Simulation summary

crystal; symmetry; method; remark; formation energy referenced to the R-3m phases of Nb4Ru and Ta4Ru [meV atom⁻¹]
TaNb3Ru; Cm; r2SCAN+D3(BJ); doubtful: it includes the strain energy of another functional's geometry; 17.07